Calculations on W4S5Se3 in Cm with DFT-PBE yield a computed E<sub>g</sub> (direct) of 1.447 eV.
Calculations on orthorhombic ordered Ba<sub>0.5</sub>Ca<sub>0.5</sub>H<sub>2</sub> in Pmn2<sub>1</sub>, no. 31 with DFT-PBE yield a computed E<sub>g</sub> (direct) of 3.173 eV.
With DFT-HSE06, we obtain for monoclinic ordered Sn<sub>0.125</sub>Ge<sub>0.125</sub>Si<sub>0.75</sub> in Pm, no. 6 (uniaxial strain ε = +1.5% along [010]) (remark: doubtful: the step to a band edge, which was taken from another method's bands, may not hold here) a computed E<sub>g</sub> (direct) of 0.917 eV.
With HSE06@PBE, we obtain for trigonal ordered In<sub>0.75</sub>Ga<sub>0.25</sub>Te<sub>0.25</sub>Se<sub>0.75</sub> in P3m1, no. 156 (+1.5% shear, axes [11-20] and [1-100]) a computed E<sub>g</sub> (direct) of 0.615 eV.
With HSEsol, we obtain for a 2D slab of ordered AsSeBr<sub>0.25</sub>Cl<sub>0.25</sub>I<sub>0.5</sub> (+2.25% uniaxial strain along the shortest lattice vector) a computed E<sub>g</sub> (direct) of 1.988 eV.
With DFT-r2SCAN, we obtain for La3ScO6 in Pm (on the lattice of La3YO6) a computed E<sub>g</sub> (direct) of 4.136 eV.
Calculations on Cd2SSe in P-4m2 with DFT (LDA) yield a computed E<sub>g</sub> (direct) of 0.616 eV.
With DFT-PBE, we obtain for monoclinic Sc<sub>2</sub>GeSiO<sub>7</sub> in Cm, no. 8 (biaxially strained by -1.5% in the (001) plane) a computed E<sub>g</sub> (direct) of 4.673 eV.